## Co₅Cu (space group P-6m2, #187), (0001) plane strained biaxially by +3%, remaining dimensions unchanged
DFT-LDA results
density of electronic states g(E) within roughly 0.2 eV on either side of the Fermi level: 0.886 states/eV per atom
spin polarization ratio near the Fermi energy: -60.30 %
max. atomic spin moment m_s: 1.616 μ_B